| formula | method | remark | density [g/cm^3] | E-modulus [GPa] | average coordination number | average bond distance [Å] | energy of formation ΔE_f [eV per atom] |
|---|---|---|---|---|---|---|---|
| amorphous Ge39As31Te30 | r2SCAN+rVV10 | a learned potential made the glass | 5.309 | 33.151 | 3.113 | 2.572 | 0.090 |